bare Ru(0001), Ru atom (bonded to 7 C, and to 3 Ru of the surface) of intact adsorbed tricarbonyl(2,3-dimethylbutadiene)ruthenium, coverage 0.99 per nm²; RPBE ΔSCF on r2SCAN+rVV10 geometries (remark: its lab check passed, but had no case like this; at best metastable, as a reacted form is lower; less sure for a transition metal in a compound); EB(Ru 3d5/2) (EF = 0, calibrated to one experimental line): 280.59 eV; binding energy offset of the ruthenium 3d5/2 photoemission peak from the substrate's own peak: 0.59 eV